First-principles data

PdAuSnSb, (11-20) film, about 8 Å thick, with Si for the outermost Sn; DFT-HSE06; average DOS within approximately ±0.2 eV of the Fermi level 0.281 states/eV per atom
SrIn$_{5}$ (10$\bar{1}$0) [#191], d$_{slab}$ = 9.0 Å; DFT-PBEsol; average DOS within approximately ±0.2 eV of the Fermi level 0.515 states/eV per atom
CoGa$_{2}$ [#139]; TM; average DOS within approximately ±0.2 eV of the Fermi level 0.566 states/eV per atom
Cr$_{2}$InCl$_{6}$ (10$\bar{1}$1) [#162], d$_{slab}$ = 12.7 Å; r2SCAN+rVV10; average DOS within approximately ±0.2 eV of the Fermi level 0.199 states/eV per atom; spin polarization around the Fermi energy 100 %; highest spin magnetic moment among all atomic sites 3.519 μB
WCo$_{3}$ (100) [#59], d$_{slab}$ = 4.0 Å; DFT-PBEsol; average DOS within approximately ±0.2 eV of the Fermi level 1.065 states/eV per atom; spin polarization around the Fermi energy -43.34 %; highest spin magnetic moment among all atomic sites 0.994 μB
Ge$_{2}$SnTe$_{4}$ [#12]; DFT-r2SCAN; average DOS within approximately ±0.2 eV of the Fermi level 0.380 states/eV per atom
Nb$_{8}$Fe [#69]; HSEsol; average DOS within approximately ±0.2 eV of the Fermi level 0.796 states/eV per atom
La$_{3}$RhAg$_{2}$In$_{3}$ (10$\bar{1}$0) [#189], d$_{slab}$ = 19.5 Å; r2SCAN+SOC; average DOS within approximately ±0.2 eV of the Fermi level 0.820 states/eV per atom
SrIr2SnSb [P4/nmm], (100) surface, 8.8 Å film; DFT-PBEsol; average DOS within approximately ±0.2 eV of the Fermi level 0.557 states/eV per atom
WNi$_{2}$ (10$\bar{1}$0) [#191], d$_{slab}$ = 14.0 Å; BEEF-vdW; average DOS within approximately ±0.2 eV of the Fermi level 0.905 states/eV per atom
CoPd$_{3}$Ni$_{4}$ (100) [#139], d$_{slab}$ = 3.7 Å; DFT-r2SCAN; average DOS within approximately ±0.2 eV of the Fermi level 1.033 states/eV per atom; spin polarization around the Fermi energy -65.37 %; highest spin magnetic moment among all atomic sites 2.196 μB
Mo6Ag [Fmmm], (010) surface, 6.6 Å film; BEEF-vdW; average DOS within approximately ±0.2 eV of the Fermi level 0.986 states/eV per atom
BaMgAu$_{2}$Al$_{2}$ (11$\bar{2}$0) [#164], d$_{slab}$ = 9.0 Å; r2SCAN+D4; average DOS within approximately ±0.2 eV of the Fermi level 0.410 states/eV per atom
ScHfIrCo [F-43m], (110) surface, 4.5 Å film; DFT-HSE06; average DOS within approximately ±0.2 eV of the Fermi level 0.585 states/eV per atom; spin polarization around the Fermi energy -26.76 %; highest spin magnetic moment among all atomic sites 1.755 μB
Co$_{3}$Si (101) [#140], d$_{slab}$ = 6.0 Å; DFT-HSE06; average DOS within approximately ±0.2 eV of the Fermi level 0.173 states/eV per atom; spin polarization around the Fermi energy 26.33 %; highest spin magnetic moment among all atomic sites 2.063 μB
tetragonal CeCu2Si2 (cerium copper silicide) [I4/mmm, no. 139], (100) facet, d_slab = 8.1 Å; r2SCAN+D4; average DOS within approximately ±0.2 eV of the Fermi level 1.573 states/eV per atom